| Crystal | Space group | Case | Method | Remark | Fault energy per unit area [mJ/m²] |
|---|---|---|---|---|---|
| ZnSe | No. 216 | coherent twin boundary with (111) as the twin plane, rotation twin, in-plane biaxial strain of −2% | HSE06 on r²SCAN geometries | not checked against measurements | 4.2 |